Calculated properties

Compound	Space group	Functional	Remark	ΔE$_{mix}$ vs. P63/mmc ZrAgIn and P63/mmc ZrZnIn [meV/atom]
Zr$_2$ZnAgIn$_2$	#187	GGA-PBEsol	doubtful: the cell and its end members may not have kept one structure	7.101